Formula & Space group & System & Theory & Ballistic conductance per unit area across the (0001) plane [×10¹⁵ S/m²] & Ballistic conductance per unit area across the (10-10) plane [×10¹⁵ S/m²] & Ballistic conductance per unit area across the (11-20) plane [×10¹⁵ S/m²] & Ballistic conductance per unit area across the (10-11) plane [×10¹⁵ S/m²] \\
\hline
AlSrSi & P-6m2 & relaxed using the r2SCAN functional & r2SCAN + SOC & 0.282 & 0.414 & 0.410 & 0.379 \\